compound; symmetry; case; theory; result
VTi₅Al₂; R3̄m, no. 166; -; r2SCAN; "density of states within about 0.2 eV of the Fermi level 0.633 states/eV per atom; spin polarisation near the Fermi level -31.82 %; largest spin moment on one atom 2.100 μB"
ZrTa₃C₄; Pm3̄m, no. 221; -; r2SCAN; density of states within about 0.2 eV of the Fermi level 0.277 states/eV per atom
MnAl₆Si₂; P6̄2m, no. 189; -; HSE06; "density of states within about 0.2 eV of the Fermi level 0.226 states/eV per atom; shear modulus (Hill average) 64.51 GPa; Young's modulus (Hill average) 161.2 GPa; elastic constant C11 208.5 GPa; elastic constant C12 68.66 GPa; elastic constant C13 71.84 GPa"
Ge3Se2S; Amm2; -; rev-vdW-DF2; density of states within about 0.2 eV of the Fermi level 0.074 states/eV per atom
Nb₂AlC MAX phase; P6₃/mmc, no. 194; +2.4% uniaxial strain along [11-20]; MS-PBEl; density of states within about 0.2 eV of the Fermi level 0.387 states/eV per atom
Nb₃B₄; Immm, no. 71; +2% biaxial strain in the (100) plane; LDA; "density of states within about 0.2 eV of the Fermi level 0.300 states/eV per atom; energy relative to the unstrained cell 15.47 meV/atom; mean in-plane stress, positive in tension 11.66 GPa"
Mn₂Fe₃Al₄; P3̄m1, no. 164; at 8 GPa; WC; "density of states within about 0.2 eV of the Fermi level 0.828 states/eV per atom; spin polarisation near the Fermi level -24.76 %; largest spin moment on one atom 1.579 μB"
InPbTe₂; P4/mmm, no. 123; -; SCAN; density of states within about 0.2 eV of the Fermi level 0.392 states/eV per atom
V₈Ta; I4/mmm, no. 139; +1.5% biaxial strain in the (001) plane, other dimensions held; PBEsol; "density of states within about 0.2 eV of the Fermi level 1.677 states/eV per atom; energy relative to the unstrained cell 7.769 meV/atom; mean in-plane stress, positive in tension 6.100 GPa"
LaNiSn₂; Cmcm, no. 63; +0.8% biaxial strain in the (001) plane; r2SCAN; "density of states within about 0.2 eV of the Fermi level 0.446 states/eV per atom; energy relative to the unstrained cell 1.253 meV/atom; mean in-plane stress, positive in tension 1.107 GPa"
L12 TaCo₃; Pm3̄m, no. 221; +2.25% shear strain between [001] and [110]; WC+SOC; "density of states within about 0.2 eV of the Fermi level 0.980 states/eV per atom; mean Fermi velocity 2.515 10⁵ m/s"
Nb₂Co; P3̄m1, no. 164; -3% biaxial strain in the (0001) plane; WC; "density of states within about 0.2 eV of the Fermi level 0.876 states/eV per atom; spin polarisation near the Fermi level 25.59 %; largest spin moment on one atom 0.869 μB; magnetocrystalline anisotropy (positive for an easy axis) 0.021 meV/atom; magnetocrystalline anisotropy per volume (positive for an easy axis) 0.224 MJ/m³; orbital moment of the most magnetic element 0.051 μB"
MnRh₂In; P4/mmm, no. 123; +2% biaxial strain in the (001) plane, other dimensions held; WC; "density of states within about 0.2 eV of the Fermi level 0.746 states/eV per atom; mean Fermi velocity 2.409 10⁵ m/s; spin polarisation near the Fermi level 64.16 %; largest spin moment on one atom 3.737 μB"
Co2Pt; P-3m1; -; r2SCAN; "density of states within about 0.2 eV of the Fermi level 0.698 states/eV per atom; mean Fermi velocity 4.538 10⁵ m/s; spin polarisation near the Fermi level -59.22 %; largest spin moment on one atom 2.064 μB"
Mo₂Cu₃; P4/nmm, no. 129; -; PBEsol; density of states within about 0.2 eV of the Fermi level 0.631 states/eV per atom
BaCo2Si; P63/mmc; -3.6% biaxial strain in the (0001) plane; rMS-RPBEl; "density of states within about 0.2 eV of the Fermi level 0.892 states/eV per atom; spin polarisation near the Fermi level -36.62 %; largest spin moment on one atom 1.192 μB"